{"formula": "Bi2GeS4", "sg": "R-3m", "xc": "rev-vdW-DF2", "formation energy per atom [eV per atom]": -0.36}
{"formula": "orthorhombic ordered Sc0.5Al0.5N", "sg": "Pna2_1", "xc": "DFT-r2SCAN", "formation energy per atom [eV per atom]": -1.73}
{"formula": "β-MgPd3", "xc": "DFT-r2SCAN", "formation energy per atom [eV per atom]": -0.46}
{"formula": "chromium aluminum carbide MAX phase", "xc": "DFT-PBEsol", "formation energy per atom [eV per atom]": -0.23}
{"formula": "orthorhombic Sr2Au3As", "sg": "Fmmm", "xc": "DFT-r2SCAN", "formation energy per atom [eV per atom]": -0.90}
{"formula": "monoclinic MgAuInSe3", "sg": "Cm", "xc": "r2SCAN+rVV10", "formation energy per atom [eV per atom]": -0.69}
{"formula": "α-ZnP2O6", "sg": "C2/c", "xc": "DFT-r2SCAN", "formation energy per atom [eV per atom]": -2.22, "measured": "ZnP2O6 (phase not stated): formation enthalpy = -2.399 eV/atom (single crystal, 298.15 K)"}
{"formula": "CdSb-type zinc monoarsenide", "xc": "r2SCAN+rVV10", "formation energy per atom [eV per atom]": -0.19}